First-principles data

DFT (PBEsol) run on NbMo2 [P-3m1] finished: formation energy per atom = 0.30 eV/atom
DFT (PBE) run on YLuSi2O7 [No. 5] finished: formation energy per atom = -3.23 eV/atom
PET-MAD-S 1.6 (machine-learned potential) run on ordered InAs0.5Sb0.5 [No. 156] finished: formation energy per atom = -0.27 eV/atom
MACE-MPA-0 (machine-learned potential) run on Sr2TiPbO6 [No. 38] finished: formation energy per atom = -2.52 eV/atom
MACE-MPA-0 (machine-learned potential) run on AuAsP2O7 [C2] finished: formation energy per atom = -1.61 eV/atom
DFT (PBEsol) run on InBiSe [P3m1] finished: formation energy per atom = -0.15 eV/atom
MS2 run on PdAuAg6 [No. 123] (remark: doubtful: it includes the strain energy of another functional's geometry) finished: formation energy per atom = -0.04 eV/atom
LAK run on ZrSiO4 [No. 65] finished: formation energy per atom = -3.09 eV/atom; vs experiment: ZrSiO4 (phase not stated): formation enthalpy -2033.4 kJ/mol (298 K)
DFT-LDA run on In4B2N3P3 [No. 156] (remark: doubtful: it includes the strain energy of another functional's geometry) finished: formation energy per atom = 0.08 eV/atom
PET-OMat-S (machine-learned potential) run on SbVS4, 2D form finished: formation energy per atom = -0.49 eV/atom
DFT-LDA run on WMoN2 [Pmm2] finished: formation energy per atom = -0.65 eV/atom
DFT-LDA run on ordered In0.5Ga0.5O [No. 99] finished: formation energy per atom = -1.35 eV/atom
DFT (PBEsol) run on Mo2VS4Se2, 2D form finished: formation energy per atom = -0.86 eV/atom
r2SCAN meta-GGA run on CsInTi2O6 [No. 123] (remark: doubtful: it includes the strain energy of another functional's geometry) finished: formation energy per atom = -2.44 eV/atom
r2SCAN meta-GGA run on Y4Sb2Se3 [No. 215] finished: formation energy per atom = -1.22 eV/atom
PET-OMAD-S (machine-learned potential) run on WSe3 [P4/ncc] (remark: doubtful: it includes the strain energy of another functional's geometry) finished: formation energy per atom = -0.02 eV/atom
DFT (PBE) run on ZrNb4AlN6 [P3m1] (remark: doubtful: it includes the strain energy of another functional's geometry) finished: formation energy per atom = -1.12 eV/atom
DFT (PBEsol) run on CuBiS2 [No. 166] finished: formation energy per atom = -0.22 eV/atom; vs experiment: CuBiS2 (Pnma): formation enthalpy -138.2 kJ/mol, or -0.3581 eV/atom (298 K, EMF)
PET-MAD-S 1.6 (machine-learned potential) run on SrPbTi2S6 [No. 123] finished: formation energy per atom = -1.41 eV/atom
DFT-LDA run on CrVO4 [No. 65], initial space group Cmmm (remark: doubtful: it includes the strain energy of another functional's geometry) finished: formation energy per atom = -2.48 eV/atom
DFT-LDA run on Sn2ZnF6 [No. 71] (remark: doubtful: it includes the strain energy of another functional's geometry) finished: formation energy per atom = -2.34 eV/atom
DFT (PBEsol) run on InB2N3 [No. 156] finished: formation energy per atom = -0.18 eV/atom
PET-OMat-S (machine-learned potential) run on Al4PBi2Sb [No. 25] finished: formation energy per atom = -0.07 eV/atom
DFT (PBEsol) run on ordered AlSb0.75As0.25 [No. 215] (remark: doubtful: it includes the strain energy of another functional's geometry) finished: formation energy per atom = -0.18 eV/atom
SevenNet-0+D3(BJ) (machine-learned potential) run on LaAlO3 [No. 160] finished: formation energy per atom = -2.50 eV/atom; vs experiment: La2Al2O6 (R-3c): formation enthalpy -3588 kJ/mol (298 K)
r2SCAN meta-GGA run on Fe2Co3Pt3 [No. 69] finished: formation energy per atom = -0.22 eV/atom
DFT (PBEsol) run on WMoFeB2 [Cmmm] finished: formation energy per atom = -0.47 eV/atom
DFT (PBE) run on HfCrAlC [P63mc] finished: formation energy per atom = -0.38 eV/atom
DFT (PBE) run on Cd4Mg2S3Se3 [No. 156] (remark: doubtful: it includes the strain energy of another functional's geometry) finished: formation energy per atom = -0.86 eV/atom
PBE+U run on Cs2RbVF7 [No. 127] finished: formation energy per atom = -3.12 eV/atom
SevenNet-0 (machine-learned potential) run on CoNi2Si6 [I4/mmm] finished: formation energy per atom = -0.42 eV/atom
rev-vdW-DF2 run on Si2CGe [P3m1] finished: formation energy per atom = 0.34 eV/atom